Crystal; Space group; Functional; Width of the Fermi-level window between the doping limits [eV]
Ag2CdSiTe4; I-4; derived from HSE06, and from the study of doping limits (r2SCAN, against HSE06's band edges); 0.55
ordered In0.125Ga0.875Sb; F-43m, #216; derived from HSE06, and from the study of doping limits (r2SCAN+rVV10, against HSE06's band edges); 1.66
greenockite (cadmium sulfide); -; derived from HSE06, and from the study of doping limits (r2SCAN, against HSE06's band edges); 3.15
PdNd2Te3; Pnma, #62; derived from HSE06, and from the study of doping limits (r2SCAN+rVV10, against HSE06's band edges); 1.83
ordered Hg0.25Zn0.75Se; P-43m, #215; derived from HSE06, and from the study of doping limits (r2SCAN+rVV10, against HSE06's band edges); 1.93
zincblende magnesium telluride; -; derived from HSE06, and from the study of doping limits (r2SCAN+rVV10, against HSE06's band edges); 3.06
CdAg2SiS4; Pc, #7; derived from HSE06, and from the study of doping limits (r2SCAN+rVV10, against HSE06's band edges); 1.09
tin tungstate; Pnna, #52; derived from HSE06, and from the study of doping limits (r2SCAN, against HSE06's band edges); 0.86
CuGePS; Pca21, #29; derived from HSE06, and from the study of doping limits (r2SCAN+rVV10, against HSE06's band edges); 1.64
CdAg2SiTe3S; Cm, #8; derived from HSE06, and from the study of doping limits (r2SCAN, against HSE06's band edges); 0.45
ordered MgTe0.8Se0.2; I-4, #82; derived from HSE06, and from the study of doping limits (r2SCAN+rVV10, against HSE06's band edges); 3.07